DFT results

1. FeCd13 (C2/m): PET-OMat-S (machine-learned potential) mean atomic volume 21.8 Å³/atom
2. ZrGe3O8 (Cm): GGA-PBEsol mean atomic volume 12.1 Å³/atom